First-principles data

Q: What does PET-OMat-S (machine-learned potential) give for the (110) surface of CoPt3 (space group P4/mmm) (7.7 Å film)?
A: The surface energy σ is 2.1 J m-2.

Q: What does optB88-vdW give for the (101) surface of TaNbC2 (space group I41/amd) (4.0 Å film)?
A: The D(E) averaged from about 0.2 eV below to about 0.2 eV above EF is 0.359 states/eV per atom.

Q: What does r2SCAN+D3(BJ)-ATM give for a Si-on-P substitution (Si_P) in CaSnP2O8 (space group C2/m, No. 12) (on 1 of 6 sublattice sites)?
A: The total magnetization of the cell is 1 μ_B and the maximum local spin moment is 0.632 μ_B.

Task: estimate the LDA result for BaMgO2 (space group P3121, No. 152).
Answer: E_f -2.9 eV per atom